| Compound | Case | Theory | Distance from the Pd solute to the nearest Al atom [Å] | Distance from the Pd solute to the nearest Cu atom [Å] | Voronoi volume of the Pd solute [Å³] |
|---|---|---|---|---|---|
| Pd_Al at the (112)[1-10] symmetric tilt grain boundary in θ-CuAl2 | site of lowest segregation energy, one solute atom per 0.83 nm² | DFT-r2SCAN | 2.49 | 2.60 | 14.1 |